{"compound": "PtNiSi2", "space_group": "P4mm", "system": "Ag substituting for Pt, 1 in 8", "method": "SCAN", "remark": "doubtful: it includes the strain energy of another functional's geometry", "ΔE_sub [eV]": 2.9}
{"compound": "Ga3InSe3Te", "space_group": "P3m1", "system": "Br_{Se} defect (site 2 of 3), 1 of 12 replaced", "method": "LDA", "remark": "doubtful: it includes the strain energy of another functional's geometry", "ΔE_sub [eV]": 0.2}
{"compound": "Mo2Se3Te", "space_group": "P3m1", "system": "As_{Se} defect (site 1 of 3), -3% (0001) epitaxial strain, dopant fraction 1/12", "method": "PBE+D3(BJ)", "ΔE_sub [eV]": 1.4}
{"compound": "B2FeNi", "space_group": "Pmn2_1", "system": "S_{B} defect (next to 2 B, 3 Fe and 4 Ni), 1 of 16 replaced", "method": "LDA", "remark": "doubtful: it includes the strain energy of another functional's geometry", "ΔE_sub [eV]": 2.4}
{"compound": "Ge7Si3", "space_group": "Cm", "system": "P substituting for Si (next to 3 Ge and 1 Si), 1 in 9", "method": "PET-MAD-S 1.6 (machine-learned potential)", "ΔE_sub [eV]": 0.3}
{"compound": "Si", "space_group": "Ia-3", "system": "Ga_{Si} defect, 1 of 32 replaced", "method": "LDA", "remark": "doubtful: it includes the strain energy of another functional's geometry", "ΔE_sub [eV]": 0.3}
{"compound": "As4Si3", "space_group": "P31c", "system": "Al_{Si} defect (site 2 of 2), 1 of 12 replaced", "method": "PBE", "remark": "doubtful: it includes the strain energy of another functional's geometry", "ΔE_sub [eV]": -0.7}
{"compound": "La2O3", "space_group": "P6/mmm", "system": "N substituting for O, under +2% of biaxial strain in the (0001) plane, 1 in 18", "method": "PBE+D3", "remark": "doubtful: it includes the strain energy of another functional's geometry", "ΔE_sub [eV]": 4.9}
{"compound": "GeSi3O8", "space_group": "Cmmm", "system": "Ga substituting for Si (site 2 of 2), 1 in 6", "method": "PBEsol", "ΔE_sub [eV]": 4.4}
{"compound": "Ba3SrNb2O9", "space_group": "P-3m1", "system": "K substituting for Ba (12-fold site), 1 in 6", "method": "PET-OMat-S (machine-learned potential)", "ΔE_sub [eV]": 3.8}
{"compound": "Si2Sr", "space_group": "P4_132", "system": "Pb_{Si} defect, 1 of 16 replaced", "method": "LDA", "ΔE_sub [eV]": 0.9}
{"compound": "O2Si", "space_group": "P1", "system": "B_{Si} defect (site 1 of 4), 1 of 8 replaced", "method": "r2SCAN", "remark": "doubtful: it includes the strain energy of another functional's geometry", "ΔE_sub [eV]": 4.4}
{"compound": "ScCu2GaO4", "space_group": "P-3m1", "system": "Zn substituting for Ga, 1 in 4", "method": "RPBE", "remark": "doubtful: it includes the strain energy of another functional's geometry", "ΔE_sub [eV]": 1.2}
{"compound": "HfZrTi2O8", "space_group": "Cmm2", "system": "N substituting for O (site 2 of 4), 1 in 16", "method": "MACE-MPA-0+D3(BJ) (machine-learned potential)", "ΔE_sub [eV]": 4.6}
{"compound": "GeSb2Se2Te2", "space_group": "R-3m", "system": "Br_{Se} defect, 1 of 8 replaced", "method": "PET-OMat-S (machine-learned potential)", "ΔE_sub [eV]": -0.7}
{"compound": "alpha-Cl9Cs3Sb2", "space_group": "P321", "system": "Bi_{Sb} defect, 1 of 4 replaced", "method": "PBEsol", "ΔE_sub [eV]": -0.4}
{"compound": "AlInMgO4", "space_group": "Imma", "system": "Zn_{Al} defect, 1 of 4 replaced", "method": "PBEsol", "ΔE_sub [eV]": 5.6}
{"compound": "AsGa3Sb2", "space_group": "P3m1", "system": "Cd_{Ga} defect (next to 1 As and 3 Sb), 1 of 12 replaced", "method": "PET-OMAD-S (machine-learned potential)", "ΔE_sub [eV]": 0.8}
{"compound": "PbSi", "space_group": "P6_3mc", "system": "Sb_{Pb} defect, 1 of 18 replaced", "method": "SevenNet-l3i5 (machine-learned potential)", "ΔE_sub [eV]": -0.7}
{"compound": "MoS2TaTe2", "space_group": "P-6m2", "system": "Sb_{Ta} defect, 1 of 4 replaced", "method": "SevenNet-l3i5 (machine-learned potential)", "remark": "doubtful: it includes the strain energy of another functional's geometry", "ΔE_sub [eV]": 1.2}
{"compound": "MoRe3S4Te4", "space_group": "R3m", "system": "Bi substituting for Mo, 1 in 4", "method": "r2SCAN+D3(BJ)", "remark": "doubtful: it includes the strain energy of another functional's geometry", "ΔE_sub [eV]": 3.6}
{"compound": "tetragonal O3W", "space_group": "P4/ncc", "system": "Nb_{W} defect, 1 of 8 replaced", "method": "PET-MAD-S 1.6 (machine-learned potential)", "ΔE_sub [eV]": 0.2}
{"compound": "MoSe4W", "space_group": "P-3m1", "system": "As_{Se} defect (site 2 of 4), 1 of 24 replaced", "method": "PBE+D3(BJ)", "ΔE_sub [eV]": 1.5}
{"compound": "SnSi3", "space_group": "P-4m2", "system": "Al substituting for Sn, 1 in 8", "method": "rev-vdW-DF2", "remark": "doubtful: it includes the strain energy of another functional's geometry", "ΔE_sub [eV]": 0.0}
{"compound": "S7SeSn4", "space_group": "P1", "system": "Br_{S} defect (site 4 of 7), 1 of 14 replaced", "method": "r2SCAN+D3(BJ)", "remark": "doubtful: it includes the strain energy of another functional's geometry", "ΔE_sub [eV]": 0.2}
{"compound": "BiSbTe3", "system": "Mn substituting for Bi in a sheet, 1 in 4", "method": "PBEsol", "ΔE_sub [eV]": 0.8}
{"compound": "Au7Cs4Sn2", "space_group": "R-3m", "system": "Li_{Au} defect (6-fold site), 1 of 14 replaced", "method": "PET-OMat-S (machine-learned potential)", "ΔE_sub [eV]": 0.0}
{"compound": "La4SSe3", "space_group": "Pm-3m", "system": "N_{S} defect, 1 of 4 replaced", "method": "MACE-MPA-0 (machine-learned potential)", "ΔE_sub [eV]": 2.2}
{"compound": "CuNaO2", "space_group": "C2/m", "system": "Li_{Na} defect, 1 of 12 replaced", "method": "PET-OMAD-S (machine-learned potential)", "ΔE_sub [eV]": -0.3}
{"compound": "GaInS3", "space_group": "R32", "system": "Sn_{In} defect, 1 of 6 replaced", "method": "r2SCAN", "remark": "doubtful: it includes the strain energy of another functional's geometry", "ΔE_sub [eV]": 1.3}
{"compound": "SiGe", "space_group": "I-4m2", "system": "Ga substituting for Si (next to 2 Ge and 2 Si), 1 in 15", "method": "PBEsol", "ΔE_sub [eV]": 0.4}
{"compound": "AsGa5P4", "space_group": "Cm", "system": "Ge_{Ga} defect (site 2 of 5), 1 of 15 replaced", "method": "PBEsol", "ΔE_sub [eV]": 1.6}